Simulation summary

BaMg4In8 [I4/mmm]; r²SCAN; phonon cutoff energy: 34 meV
orthorhombic RhGe; r²SCAN; phonon cutoff energy: 32 meV
Al8C3N4 [R-3m]; r²SCAN; phonon cutoff energy: 110 meV
CrB-type SrSi; r²SCAN; phonon cutoff energy: 43 meV